First-principles data

| Compound | Space group | Functional | Remark | Result |
|---|---|---|---|---|
| tetragonal Ni6Se2Sn | I4mm | r2SCAN | metallic, and in good metals electrons carry most of the heat | bulk over shear modulus 2.36; longitudinal sound speed 4.92 km/s; transverse sound speed 2.56 km/s; mean sound speed 2.87 km/s; Debye temperature 355 K; minimum lattice thermal conductivity 0.97 W/(m K) |
| triclinic AgCl6Li2Ni | P1 | r2SCAN+U shifted to the HSE06 gap | - | calculated onset above band gap 0.11 eV; onset of direct absorption at 10 per μm 1.55 eV; direct absorption at 589 nm 17 per μm; efficiency of an ideal solar cell 0.5 μm thick by direct absorption 29.8 % |
| hexagonal Sn3Sr2Zn6 | P-62m | r2SCAN | - | interband ε2 (0.5 eV) 9.5; interband ε2 (0.75 eV) 12; interband ε2 (1 eV) 20; interband ε2 (1.25 eV) 20; interband ε2 (1.5 eV) 25; interband ε2 (2 eV) 23 |
| triclinic Li5O8Rh3 | P-1 | r2SCAN | - | other spins edge below the valence band top 0.12 eV; other spins edge above the conduction band bottom 2.03 eV |
| orthorhombic AsBa4OSb | Cmcm | r2SCAN+rVV10 | - | electron mass (along a) 0.20 m_e; electron mass (along c) 0.21 m_e; electron mass (along b) 0.86 m_e |
| orthorhombic ordered YTe0.75Se0.25 | Cmmm | r2SCAN+rVV10 | - | colour CIELAB (L*) 66; colour CIELAB (a*) 6; colour CIELAB (b*) 32; colour CIELAB (C*) 32 |
| BiMn2PtO8 | Cmmm | HSE06 | - | sizes of the largest moments within atomic spheres (Mn) 3.08 μB |
| orthorhombic S2Sc4Te | Cmcm | r2SCAN | - | shear modulus 35.0 GPa; Young's modulus 92.7 GPa; Poisson ratio 0.33; density 4.32 g/cm³; hydrostatic bulk modulus 88.5 GPa; universal anisotropy index 1.6 |